Simulation summary

amorphous In-Zn oxide (In:Zn = 1:1), O atom (bonded to 1 In and 3 Zn at 1.92 to 2.27 Å), defect-free, quenched sample 6; LAK on r2SCAN geometries (remark: such values missed their lab check; a learned potential made the glass); nuclear quadrupole coupling constant C_Q of ¹⁷O: -2.88 MHz
amorphous indium gallium zinc oxide with an atomic ratio of In:Ga:Zn = 2:1:3, O atom (bonded to 1 In and 4 Zn at 1.90 to 2.25 Å), undefected host, quenched structure no. 4; r2SCAN with semicore states (remark: such values missed their lab check; a learned potential made the glass; the sign means little, as η is near 1); nuclear quadrupole coupling constant C_Q of ¹⁷O: 1.12 MHz
amorphous indium gallium zinc oxide with an atomic ratio of In:Ga:Zn = 3:1:1, O atom (bonded to 2 In, 1 Ga and 1 Zn; to 1 In, 1 Ga and 1 Zn without the defect; 2.83 Å from the defect) at an O vacancy holding one H (charge -1; as H on metal; the missing O was bonded to 2 In and 2 Zn; nearest metals Zn at 1.7 Å, In at 2.2 Å, Zn at 2.3 Å, In at 2.6 Å and Zn at 3.7 Å); r2SCAN meta-GGA (remark: such values missed their lab check; a learned potential made the glass; it may ionize in a larger cell; metals trap two of the electrons, and in HSE06 such forms are almost never as stable as charge +1); nuclear quadrupole coupling constant C_Q of ¹⁷O: 1.56 MHz; asymmetry parameter of the nuclear quadrupole interaction: 0.61
amorphous In-Ga-Zn oxide (In:Ga:Zn = 1:3:6), O atom (bonded to 4 Zn; 3.25 Å from the defect) at interstitial H (charge -1; as a hydroxyl; nearest metals Zn at 2.6 Å, Zn at 2.7 Å, Zn at 2.9 Å, Ga at 3.0 Å and In at 3.2 Å); r2SCAN meta-GGA (remark: such values missed their lab check; a learned potential made the glass; it may ionize in a larger cell; metals trap two of the electrons, and in HSE06 such forms are almost never as stable as charge +1); nuclear quadrupole coupling constant C_Q of ¹⁷O: 2.30 MHz; asymmetry parameter of the nuclear quadrupole interaction: 0.17
amorphous indium gallium zinc oxide with an atomic ratio of In:Ga:Zn = 3:2:1, O atom (bonded to 3 In and 1 Ga; 3.88 Å from the defect) at interstitial H (charge +1; as a hydroxyl; nearest metals Zn at 2.3 Å, In at 2.4 Å, In at 2.6 Å, In at 2.7 Å and In at 3.5 Å); r2SCAN meta-GGA (remark: such values missed their lab check; a learned potential made the glass); nuclear quadrupole coupling constant C_Q of ¹⁷O: 3.37 MHz; asymmetry parameter of the nuclear quadrupole interaction: 0.67
a-In-Zn-O (cation ratio In:Zn = 1:2), O atom (bonded to 1 In and 3 Zn; 3.65 Å from the defect) at interstitial H (charge -1; as a hydroxyl; nearest metals Zn at 2.5 Å, Zn at 2.5 Å, In at 2.7 Å, In at 2.9 Å and Zn at 3.0 Å); HSE06 on r2SCAN geometries (remark: such values missed their lab check; a learned potential made the glass; it may ionize in a larger cell; metals trap two of the electrons, and in HSE06 such forms are almost never as stable as charge +1; includes a lasting rearrangement of the glass; the sign means little, as η is near 1); nuclear quadrupole coupling constant C_Q of ¹⁷O: 1.70 MHz
amorphous indium gallium zinc oxide with an atomic ratio of In:Ga:Zn = 5:1:6, O atom (bonded to 4 In; to 3 In without the defect; 3.47 Å from the defect) at an O vacancy with one H 3.7 Å away (charge -1; as H on metal; the missing O was bonded to 2 In and 2 Zn; the metals nearest to the vacant site are Zn at 1.8 Å, In at 2.0 Å, Zn at 2.3 Å, In at 2.7 Å and In at 3.4 Å); r2SCAN meta-GGA (remark: such values missed their lab check; a learned potential made the glass; it may ionize in a larger cell; metals trap two of the electrons, and in HSE06 such forms are almost never as stable as charge +1); nuclear quadrupole coupling constant C_Q of ¹⁷O: 2.72 MHz; asymmetry parameter of the nuclear quadrupole interaction: 0.79
amorphous In-Ga oxide (In:Ga = 2:1), O atom (bonded to 3 In and 1 Ga at 2.07 to 2.30 Å), defect-free, quenched sample 5; LAK on r2SCAN geometries (remark: such values missed their lab check; a learned potential made the glass); nuclear quadrupole coupling constant C_Q of ¹⁷O: 2.49 MHz
a-Ga-Zn-O (cation ratio Ga:Zn = 1:1), O atom (bonded to 3 Ga; 3.40 Å from the defect) at interstitial H (charge +1; as a hydroxyl; nearest metals Ga at 2.4 Å, Ga at 2.5 Å, Zn at 2.8 Å, Zn at 2.8 Å and Ga at 3.0 Å); LAK on r2SCAN geometries (remark: such values missed their lab check; a learned potential made the glass); nuclear quadrupole coupling constant C_Q of ¹⁷O: 4.68 MHz
amorphous indium gallium zinc oxide with an atomic ratio of In:Ga:Zn = 1:4:1, O atom (bonded to 1 In and 2 Ga; 2.73 Å from the defect) at an O vacancy with one H 3.1 Å away (charge -1; as H on metal; the missing O was bonded to 3 Ga; the metals nearest to the vacant site are Ga at 1.6 Å, Ga at 2.3 Å, Ga at 2.6 Å, Ga at 3.0 Å and Zn at 3.2 Å); r2SCAN meta-GGA (remark: such values missed their lab check; a learned potential made the glass; it may ionize in a larger cell; metals trap two of the electrons, and in HSE06 such forms are almost never as stable as charge +1; includes a lasting rearrangement of the glass); nuclear quadrupole coupling constant C_Q of ¹⁷O: 4.55 MHz; asymmetry parameter of the nuclear quadrupole interaction: 0.62
amorphous indium gallium zinc oxide with an atomic ratio of In:Ga:Zn = 2:1:2, O atom (bonded to 4 In; 3.98 Å from the defect) at interstitial H (charge -1; as a hydroxyl; nearest metals In at 2.6 Å, In at 2.7 Å, Ga at 2.7 Å, In at 2.8 Å and In at 3.0 Å); LAK on r2SCAN geometries (remark: such values missed their lab check; a learned potential made the glass; it may ionize in a larger cell; metals trap two of the electrons, and in HSE06 such forms are almost never as stable as charge +1; includes a lasting rearrangement of the glass); nuclear quadrupole coupling constant C_Q of ¹⁷O: -2.26 MHz
amorphous-phase Ga₂O₃, O atom (bonded to 3 Ga; 2.83 Å from the defect) at an O vacancy (charge 0; the missing O was bonded to 3 Ga; nearest metals Ga at 1.4 Å, Ga at 1.6 Å, Ga at 2.3 Å, Ga at 3.1 Å and Ga at 3.6 Å); r2SCAN meta-GGA (remark: such values missed their lab check; a learned potential made the glass); nuclear quadrupole coupling constant C_Q of ¹⁷O: 6.39 MHz; asymmetry parameter of the nuclear quadrupole interaction: 0.26
amorphous In-Ga oxide (In:Ga = 1:1), O atom (bonded to 2 In and 1 Ga; 2.87 Å from the defect) at an O vacancy (charge +2; the missing O was bonded to 2 In and 1 Ga; nearest metals In at 2.3 Å, In at 2.4 Å, Ga at 3.3 Å, In at 3.4 Å and In at 3.6 Å); LAK on r2SCAN geometries (remark: such values missed their lab check; a learned potential made the glass); nuclear quadrupole coupling constant C_Q of ¹⁷O: 6.03 MHz
a-Ga-Zn-O (cation ratio Ga:Zn = 1:2), O atom (bonded to 2 Ga and 1 Zn; 3.69 Å from the defect) at interstitial H (charge -1; as a hydroxyl; nearest metals Ga at 2.3 Å, Ga at 2.5 Å, Ga at 2.5 Å, Zn at 3.0 Å and Zn at 3.5 Å); LAK on r2SCAN geometries (remark: such values missed their lab check; a learned potential made the glass; metals trap two of the electrons, and in HSE06 such forms are almost never as stable as charge +1); nuclear quadrupole coupling constant C_Q of ¹⁷O: 5.48 MHz
amorphous indium gallium zinc oxide with an atomic ratio of In:Ga:Zn = 1:3:2, O atom (bonded to 1 In, 1 Ga and 1 Zn; 2.94 Å from the defect) at an O vacancy with one H 3.8 Å away (charge -1; as H on metal; the missing O was bonded to 3 Ga; the metals nearest to the vacant site are Ga at 1.4 Å, In at 2.1 Å, Zn at 2.4 Å, Ga at 3.3 Å and Ga at 3.4 Å); LAK on r2SCAN geometries (remark: such values missed their lab check; a learned potential made the glass; metals trap two of the electrons, and in HSE06 such forms are almost never as stable as charge +1); nuclear quadrupole coupling constant C_Q of ¹⁷O: 4.70 MHz
amorphous Ga-Zn oxide (Ga:Zn = 5:1), O atom (bonded to 3 Ga; 3.49 Å from the defect) at interstitial H (charge -1; as a hydroxyl; nearest metals Zn at 2.5 Å, Ga at 2.5 Å, Ga at 2.5 Å, Ga at 2.6 Å and Ga at 2.8 Å); HSE06 on r2SCAN geometries (remark: such values missed their lab check; a learned potential made the glass; metals trap two of the electrons; includes a lasting rearrangement of the glass); nuclear quadrupole coupling constant C_Q of ¹⁷O: 4.47 MHz
a-In-Zn-O (cation ratio In:Zn = 5:1), O atom (of a hydroxyl; neighbours Zn at 1.91 Å (which has 3 O), Zn at 1.96 Å (4 O); H at 1.000 Å; 1.0 Å from the defect) at interstitial H (charge -1; as a hydroxyl; nearest metals Zn at 2.4 Å, Zn at 2.4 Å, Zn at 2.5 Å, In at 2.5 Å and In at 3.1 Å); r2SCAN meta-GGA (remark: such values missed their lab check; a learned potential made the glass; metals trap two of the electrons, and in HSE06 such forms are almost never as stable as charge +1; includes a lasting rearrangement of the glass); nuclear quadrupole coupling constant C_Q of ¹⁷O: 5.14 MHz; asymmetry parameter of the nuclear quadrupole interaction: 0.72
amorphous In-Zn oxide (In:Zn = 2:1), O atom (bonded to 2 In and 2 Zn; 3.74 Å from the defect) at interstitial H (charge +1; as a hydroxyl; nearest metals In at 2.5 Å, In at 2.6 Å, Zn at 2.7 Å, In at 2.8 Å and Zn at 2.9 Å); LAK on r2SCAN geometries (remark: such values missed their lab check; a learned potential made the glass); nuclear quadrupole coupling constant C_Q of ¹⁷O: 1.87 MHz
amorphous indium gallium zinc oxide with an atomic ratio of In:Ga:Zn = 10:1:1, O atom (bonded to 3 In and 1 Zn; 2.80 Å from the defect) at an O vacancy holding one H (charge -1; as H on metal; the missing O was bonded to 4 In; nearest metals In at 2.0 Å, In at 2.5 Å, In at 2.5 Å, Ga at 2.7 Å and In at 3.2 Å); HSE06 on r2SCAN geometries (remark: such values missed their lab check; a learned potential made the glass; it may ionize in a larger cell; metals trap two of the electrons, and in HSE06 such forms are almost never as stable as charge +1; includes a lasting rearrangement of the glass); nuclear quadrupole coupling constant C_Q of ¹⁷O: -3.13 MHz
a-In-Ga-O (cation ratio In:Ga = 3:1), O atom (of a hydroxyl; neighbours In at 2.18 Å (which has 6 O), In at 2.20 Å (6 O), In at 2.24 Å (6 O); H at 1.022 Å; 1.02 Å from the defect) at interstitial H (charge +1; as a hydroxyl; nearest metals In at 2.4 Å, In at 2.4 Å, In at 2.8 Å, In at 2.9 Å and In at 2.9 Å); r2SCAN meta-GGA (remark: such values missed their lab check; a learned potential made the glass; the sign means little, as η is near 1); nuclear quadrupole coupling constant C_Q of ¹⁷O: -3.54 MHz; asymmetry parameter of the nuclear quadrupole interaction: 0.90
a-In-Ga-O (cation ratio In:Ga = 1:5), O atom (bonded to 1 In and 2 Ga; 3.48 Å from the defect) at an O vacancy (charge +2; the missing O was bonded to 3 Ga; nearest metals Ga at 1.7 Å, Ga at 2.1 Å, Ga at 2.2 Å, Ga at 2.5 Å and Ga at 3.3 Å); r2SCAN meta-GGA (remark: such values missed their lab check; a learned potential made the glass); nuclear quadrupole coupling constant C_Q of ¹⁷O: 5.34 MHz; asymmetry parameter of the nuclear quadrupole interaction: 0.12
amorphous indium gallium zinc oxide with an atomic ratio of In:Ga:Zn = 2:3:1, O atom (bonded to 1 In and 2 Ga; 2.88 Å from the defect) at an O vacancy (charge 0; the missing O was bonded to 2 Ga and 1 Zn; nearest metals Ga at 1.6 Å, Ga at 1.7 Å, Zn at 2.7 Å, Ga at 3.4 Å and Zn at 3.5 Å); LAK on r2SCAN geometries (remark: such values missed their lab check; a learned potential made the glass); nuclear quadrupole coupling constant C_Q of ¹⁷O: 3.38 MHz
a-Ga-Zn-O (cation ratio Ga:Zn = 1:5), O atom (bonded to 4 Zn; 3.79 Å from the defect) at interstitial H (charge -1; as a hydroxyl; nearest metals Zn at 2.3 Å, Zn at 2.3 Å, Zn at 2.4 Å, Zn at 2.4 Å and Zn at 2.5 Å); r2SCAN meta-GGA (remark: such values missed their lab check; a learned potential made the glass; it may ionize in a larger cell; metals trap two of the electrons, and in HSE06 such forms are almost never as stable as charge +1; includes a lasting rearrangement of the glass); nuclear quadrupole coupling constant C_Q of ¹⁷O: 1.48 MHz; asymmetry parameter of the nuclear quadrupole interaction: 0.79
a-In-Ga-O (cation ratio In:Ga = 1:2), O atom (bonded to 2 In and 2 Ga at 1.88 to 2.27 Å), undefected host, quenched structure no. 4; r2SCAN with semicore states (remark: such values missed their lab check; a learned potential made the glass); nuclear quadrupole coupling constant C_Q of ¹⁷O: 1.74 MHz
a-In-Zn-O (cation ratio In:Zn = 1:3), O atom (bonded to 1 In and 4 Zn; to 1 In and 3 Zn without the defect; 3.74 Å from the defect) at an O vacancy holding one H (charge -1; as H on metal; the missing O was bonded to 1 In and 3 Zn; nearest metals Zn at 1.9 Å, Zn at 2.1 Å, Zn at 2.1 Å, In at 2.2 Å and Zn at 3.1 Å); HSE06 on r2SCAN geometries (remark: such values missed their lab check; a learned potential made the glass; it may ionize in a larger cell; metals trap two of the electrons, and in HSE06 such forms are almost never as stable as charge +1; the sign means little, as η is near 1); nuclear quadrupole coupling constant C_Q of ¹⁷O: -1.49 MHz
amorphous indium gallium zinc oxide with an atomic ratio of In:Ga:Zn = 5:1:3, O atom (bonded to 3 In and 1 Zn; 2.93 Å from the defect) at interstitial H (charge -1; as H on metal; nearest metals Zn at 1.7 Å, In at 1.9 Å, In at 2.7 Å, In at 3.3 Å and Ga at 3.3 Å); LAK on r2SCAN geometries (remark: such values missed their lab check; a learned potential made the glass; usually not the lowest form at this charge); nuclear quadrupole coupling constant C_Q of ¹⁷O: 1.98 MHz
a-Ga-Zn-O (cation ratio Ga:Zn = 2:1), O atom (bonded to 3 Ga and 1 Zn; 3.37 Å from the defect) at interstitial H (charge -1; as a hydroxyl; nearest metals Ga at 2.4 Å, Ga at 2.4 Å, Ga at 2.7 Å, Zn at 2.8 Å and Ga at 3.1 Å); r2SCAN meta-GGA (remark: such values missed their lab check; a learned potential made the glass; metals trap two of the electrons; includes a lasting rearrangement of the glass); nuclear quadrupole coupling constant C_Q of ¹⁷O: 2.06 MHz; asymmetry parameter of the nuclear quadrupole interaction: 0.31
low-density a-InGaZnO₄ (ρ = 5.24 g/cm³), O atom (bonded to 2 In and 1 Ga; 3.10 Å from the defect) at an O vacancy with one H 2.4 Å away (charge -1; as H on metal; the missing O was bonded to 1 Ga and 2 Zn; the metals nearest to the vacant site are Zn at 1.5 Å, Ga at 1.6 Å, Zn at 1.6 Å, Zn at 3.5 Å and Ga at 3.6 Å); HSE06 on r2SCAN geometries (remark: such values missed their lab check; a learned potential made the glass; metals trap two of the electrons, and in HSE06 such forms are almost never as stable as charge +1); nuclear quadrupole coupling constant C_Q of ¹⁷O: 5.03 MHz
amorphous indium gallium zinc oxide with an atomic ratio of In:Ga:Zn = 1:2:1, O atom (bonded to 2 In and 1 Zn; 3.32 Å from the defect) at an O vacancy holding one H (charge +1; as H on metal; the missing O was bonded to 2 In and 1 Ga; nearest metals Ga at 1.9 Å, In at 2.3 Å, In at 2.3 Å, Zn at 3.0 Å and In at 3.7 Å); HSE06 on r2SCAN geometries (remark: such values missed their lab check; a learned potential made the glass); nuclear quadrupole coupling constant C_Q of ¹⁷O: -5.08 MHz
amorphous indium gallium zinc oxide with an atomic ratio of In:Ga:Zn = 2:1:1, O atom (bonded to 3 In and 1 Ga; 3.30 Å from the defect) at an O vacancy holding two H (charge 0; as two H on metals; the missing O was bonded to 1 In, 2 Ga and 1 Zn; nearest metals Ga at 1.7 Å, Zn at 1.8 Å, In at 2.2 Å, Ga at 3.1 Å and In at 3.7 Å); LAK on r2SCAN geometries (remark: such values missed their lab check; a learned potential made the glass); nuclear quadrupole coupling constant C_Q of ¹⁷O: -3.74 MHz
amorphous indium gallium zinc oxide with an atomic ratio of In:Ga:Zn = 4:1:1, O atom (of a hydroxyl; neighbours In at 2.09 Å (which has 6 O), In at 2.19 Å (5 O); H at 0.976 Å; 0.98 Å from the defect) at interstitial H (charge +1; as a hydroxyl; nearest metals Zn at 2.5 Å, In at 2.6 Å, In at 2.6 Å, In at 3.3 Å and Zn at 3.4 Å); HSE06 on r2SCAN geometries (remark: such values missed their lab check; a learned potential made the glass; the sign means little, as η is near 1); nuclear quadrupole coupling constant C_Q of ¹⁷O: 6.55 MHz; asymmetry parameter of the nuclear quadrupole interaction: 0.98